First-principles data

Crystal, Space group, Theory, Imaginary part of the interband dielectric function at 0.5 eV, Imaginary part of the interband dielectric function at 0.75 eV, Imaginary part of the interband dielectric function at 1 eV, Imaginary part of the interband dielectric function at 1.25 eV, Imaginary part of the interband dielectric function at 1.5 eV, Imaginary part of the interband dielectric function at 2 eV
Nb8Ta3, C2/m, r2SCAN, 39, 12, 9.4, 11, 12, 14